[DD-PBE0 on HSE06 geometries] wurtzite AlN (space group P63mc), S on N's site next to Ti on Al's site, charge +1, spin 1/2, about Cs symmetry, nucleus: Ti with 4 N at 1.91 to 2.38 Å and 1 S at 2.36 Å, part of the defect and with the most spin (remark: transition-metal guests' couplings missed their lab check; the orbital term is left out, and may be large): axial ⁴⁷Ti hyperfine coupling b (A∥ = a + 2b) = 14.6 MHz
[HSE06] rock-salt magnesia, Ti-Li pair (TiMg–LiMg), charge 0, spin 1/2, about Cs symmetry, nucleus: Ti with 6 O at 1.97 to 2.13 Å, part of the defect and with the most spin (remark: transition-metal guests' couplings missed their lab check; the orbital term is left out, and may be large): axial ⁴⁷Ti hyperfine coupling b (A∥ = a + 2b) = 17.6 MHz